DFT results

Compound & Symmetry & System & Functional & Remark & Result \\
\hline
RbNaZn$_{2}$P$_{2}$ & P-3m1 & - & PET-OMat-S (machine-learned potential) & - & G$_{VRH}$ 26.77 GPa; modulus of elasticity (Hill average) 65.43 GPa; elastic constant C$_{11}$ 120.5 GPa; elastic constant C$_{12}$ 34.86 GPa; elastic constant C$_{13}$ 9.94 GPa; elastic constant C$_{33}$ 47.77 GPa \\
K$_{2}$HfWO$_{6}$ & Fm-3m & - & DFT-HSE06 & - & formation enthalpy -2.58 eV atom⁻¹ \\
Sn$_{2}$Si$_{3}$C$_{4}$Ge & P3m1 & - & PET-MAD-S 1.6 (machine-learned potential) & without LO-TO splitting & highest-frequency Γ mode without LO–TO splitting 863 cm⁻¹ \\
gamma-Si$_{3}$N$_{4}$ & Fd-3m & +2.4% axial strain in the [001] direction & MS0 & - & E(ε) − E(0) 6.657 meV atom⁻¹; stress along the uniaxial loading direction (positive for tension) 10.69 GPa \\
CsTlO$_{2}$ & R-3m & - & DFT-PBEsol & - & bulk modulus B$_{0}$ 79 GPa \\
Rh$_{2}$MnAl & P4/mmm & - & DFT-HSE06 & - & lowest zone-center optical phonon frequency (negative if imaginary) 135.5 cm⁻¹ \\
ScInN2 & C2/m & - & DFT-r2SCAN & - & volume 12.1 Å³ per atom \\
half-Heusler TaRhSn & - & (001) biaxial strain, ε = +3% & DFT-PBEsol & - & volume 19.7 Å³ per atom \\
PbCdSeTe & R3m & - & DFT-PBEsol & without LO-TO splitting & highest-frequency Γ mode without LO–TO splitting 131 cm⁻¹ \\
WPdNi$_{2}$ & I-4m2 & - & DFT-r2SCAN & - & electronic DOS in a window of about ±0.2 eV centered on the Fermi energy 0.602 states/eV per atom; Fermi-surface average of v$_{F}$ 3.608 10⁵ m/s \\
La$_{2}$PtAl$_{3}$ & R-3m & at 1 GPa & DFT-PBEsol & - & electronic DOS in a window of about ±0.2 eV centered on the Fermi energy 0.540 states/eV per atom \\
Cd2YSbO6 & R3 & - & DFT (LDA) & - & volume 12.8 Å³ per atom \\
ScAlGe & P-62m & - & r²SCAN+SOC & - & calculated energy band gap 0.00 eV \\
CaMgZnWO$_{6}$ & R3 & - & r²SCAN+D3(BJ) & - & static dielectric constant ε$_{0}$ 20.6 \\
BeSe$_{2}$ & Pa-3 & - & N12 & doubtful & ⟨ε$_{∞}$⟩ 13.45; orientationally averaged refractive index in the long-wavelength limit 3.668 \\
half-Heusler MgCuSn & - & - & DFT-PBEsol & - & bulk modulus B$_{0}$ 73 GPa \\